First-principles data

crystal	space group	theory	result
InGa2P3	Cc	HSE06	calculated minimum vertical gap between the valence and conduction bands 2.26 eV; calculated energy gap including spin-orbit interaction 2.21 eV
Li2NiMnTi2O8	#12	r2SCAN+U	formation enthalpy -2.51 eV/atom
MnCoSn4	#97	r²SCAN	V/N 19.5 Å3/atom
Hg2CdSe2S	#156	derived from HSE06, and from the study of doping limits (r2SCAN+rVV10, against HSE06's band edges)	Fermi energy range ΔEF between the two doping limits 1.24 eV